First-principles data

When ordered Ta0.5Nb0.5Ni3 (Cmmm, orthorhombic) is calculated with BEEF-vdW, the electronic DOS in a window of about ±0.4 eV centered on the Fermi energy is 0.514 states/eV per atom.
When Ge3STe5 (P3m1, trigonal) is calculated with r²SCAN+rVV10 (remark: without LO-TO splitting), the highest phonon wavenumber at q = 0 (without LO–TO splitting) is 192 cm⁻¹.
We ran r2SCAN meta-GGA on Zn4SSeTe2 (Cm, monoclinic) (ε_[010] = +3%, uniaxial) and found that its strain energy Es is 4.935 meV per atom and its σ_uniaxial (tensile > 0) is 2.090 GPa.
We ran r2SCAN meta-GGA on Ca2RuN2 (I4/mmm, tetragonal) and found that its density is 4.310 g/cc, its average nearest-neighbor distance ⟨dNN⟩ is 2.091 Å, its cell length a is 3.633 Å, its c lattice constant is 12.22 Å and its average nearest-neighbor distance at the 5-coordinate Ca site is 2.553 Å.
We ran r²SCAN+D3(BJ) on InB3N4 (P-4m2, tetragonal) and found that its atomic volume is 7.7 Å³/atom.
We ran DFT (PBEsol) on Hf8Rh2AgAu (I4/mmm, tetragonal) (ε_biax = -2% in the (110) plane) and found that its lowest ω_opt(Γ) (< 0 if imaginary) is 60.17 cm⁻¹.
We ran DFT (PBEsol) on wurtzite GaP (ε_biax = +0.75% in the (10-10) plane) and found that its lowest ω_opt(Γ) (< 0 if imaginary) is 75.71 cm⁻¹.
We ran HSE06 hybrid DFT on FeRhCoSi (F-43m, cubic) (remark: without LO-TO splitting) and found that its highest phonon wavenumber at q = 0 (without LO–TO splitting) is 288 cm⁻¹.
We ran PET-MAD-S 1.6 (machine-learned potential) on In3GaAs3Sb (Pm, monoclinic) and found that its lowest ω_opt(Γ) (< 0 if imaginary) is 37.26 cm⁻¹.
When In3Al4Sb7 (R3m, rhombohedral) is calculated with HISS+SOC, the atomic volume is 31.2 Å³/atom.
We ran TPSS on Sn2GeSi5 (P3m1) (-0.8% biaxial strain in the (0001) plane) and found that its atomic volume is 23.9 Å³/atom.
When Zr4TiZn (P4/mmm, tetragonal) is calculated with DFT (PBEsol), the lowest ω_opt(Γ) (< 0 if imaginary) is 60.50 cm⁻¹, the ab-plane electron-phonon resistivity at 300 K is 62.38 μΩ cm, the e-ph resistivity at 300 K (I ∥ c) is 130.6 μΩ cm, the electron-phonon coupling strength λ is 0.935 and the mean free path of electrons at 300 K is 1.743 nm.
When Mg2CrSO8 (Amm2, orthorhombic) is calculated with DFT (PBEsol), the atomic volume is 11.6 Å³/atom.
We ran HSE06 hybrid DFT on Ti3GaAl2 (Cmmm) and found that its bulk modulus is 124 GPa.
We ran r2SCAN meta-GGA on HfTiN2S (I4mm) (+1% biaxial strain in the (001) plane, other dimensions held) and found that its calculated Eg^dir is 1.029 eV.
When K4NaAg3O4 (I-42m, tetragonal) is calculated with MACE-MPA-0 (machine-learned potential), the formation enthalpy is -0.76 eV atom⁻¹.
We ran BEEF-vdW on La3Ge (I4/mmm, tetragonal) (same cell size and shape as La3Sn) and found that its electronic DOS in a window of about ±0.2 eV centered on the Fermi energy is 1.422 states/eV per atom and its mean carrier speed at the Fermi energy is 3.297 10⁵ m/s.
We ran r2SCAN meta-GGA on LaAuZnP2 (P3m1, trigonal) and found that its lowest ω_opt(Γ) (< 0 if imaginary) is 53.83 cm⁻¹.
When GeO2 (Pa-3) is calculated with WC, the lowest ω_opt(Γ) (< 0 if imaginary) is 179.1 cm⁻¹.
When BaZrN2 (P4/nmm) is calculated with HSE06 hybrid DFT, the atomic volume is 18.1 Å³/atom.
We ran PET-OMAD-S (machine-learned potential) on Cu2InGaS4 (I-4) (-0.75% uniaxial strain along [110]) and found that its lowest ω_opt(Γ) (< 0 if imaginary) is 67.41 cm⁻¹.
When ordered Sr0.5Ca0.5O2 (C2, monoclinic) is calculated with DFT (PBEsol), the transverse wave speed cT in a polycrystalline solid is 3.188 km/s and the elastic Debye temperature θD is 444.3 K.
When InScMo2O8 (P-3m1, trigonal) is calculated with DFT (PBEsol), the elastic tensor component C13 is 19.50 GPa, the elastic tensor component C33 is 37.81 GPa, the elastic tensor component C44 is 12.51 GPa, the νH is 0.301, the speed of sound (longitudinal, polycrystalline) is 4.015 km/s and the transverse wave speed cT in a polycrystalline solid is 2.140 km/s.
When TaMn3Ge2C2 (P3m1) is calculated with r2SCAN meta-GGA, the net spin moment is 0.81 μ_B/atom.